Formula	Symmetry	Functional	Volume [Å³ per atom]
Ta2CN	Imm2	GGA-PBEsol	10.9